r²SCAN+rVV10 gives Rb₃ZnBr₆ (Cmc2₁) a mean Bader charge on rubidium atoms of 0.86 e, a mean Bader charge on zinc atoms of 1.01 e and a mean Bader charge on bromine atoms of -0.60 e.
r²SCAN+SOC gives Ba₂Cu₂TeSeF₂ (P4mm) a spin-orbit-induced spin splitting in the valence band of 0.00 meV, a VB spin-splitting coefficient α of 0.05 eV Å and a magnitude of the conduction-band spin splitting of 0.00 meV.
r²SCAN+rVV10 gives Mg₃BiSb (P2₁/m) a distance between the nearest magnesium and bismuth atoms of 2.83 Å and a distance between the nearest magnesium and antimony atoms of 2.90 Å.
r2SCAN meta-GGA gives La₄Ag₃Au₂ (P-3m1) a 450 nm reflectance of 50 %, a 550 nm reflectance of 57 %, a 633 nm reflectance of 66 % and a 650 nm reflectance of 65 %.
r²SCAN+rVV10 predicts that Tl5Hg2I4Br5 (I4/mcm) has a number of electrons in occupied 6s states per Tl atom of 1.9, an occupied Tl 6s band centre relative to the VBM of -3.64 eV, a number of electrons in occupied 6p states per Tl atom of 0.9, a number of electrons in occupied 5d states per Hg atom of 10, an occupied Hg 5d band centre relative to the VBM of -6.09 eV and a number of electrons in occupied 5p states per I atom of 5.3.
r2SCAN meta-GGA predicts that Ag₆Ga₂Al (P-1) has a real part of the dielectric function at 633 nm of -18 and an imaginary part of the dielectric function at 633 nm of 20.
r2SCAN meta-GGA predicts that Cu₁₄AlSi (Amm2) has a real part of the dielectric function at 633 nm of -18 and an imaginary part of the dielectric function at 633 nm of 14.
r²SCAN+rVV10 gives Li4Y3UTe8 (R-3m) a VB1–VB2 splitting in the spin channel of the VBM of 0.00 eV.
r²SCAN+U+rVV10 gives AgVCl₅ (C2/c) a depth of the other spin channel's band edge below the valence band maximum of 0.04 eV and an energy of the other spin channel's band edge above the conduction band minimum of 0.94 eV.
r²SCAN+rVV10 gives Sr₆As₂PN (P2₁/c) a number of electrons in occupied 4s states per As atom of 1.8, an occupied As 4s band centre relative to the VBM of -9.12 eV, a number of electrons in occupied 4p states per As atom of 4.9, an occupied As 4p band centre relative to the VBM of -1.05 eV, a number of electrons in occupied 3p states per P atom of 5.0 and an occupied P 3p band centre relative to the VBM of -0.75 eV.
r2SCAN meta-GGA gives MgHf₂Ru₅B₂ (P4/mbm) an interband ε_2 at 3 eV of 20 and an interband ε_2 at 5 eV of 11.
r²SCAN+SOC gives Ba₂InAsO (P2₁/m) a spin-orbit-induced spin splitting in the valence band of 0.00 meV, a VB spin-splitting coefficient α of 0.00 eV Å, a magnitude of the conduction-band spin splitting of 0.00 meV and a k-linear conduction-band spin-splitting coefficient of 0.00 eV Å.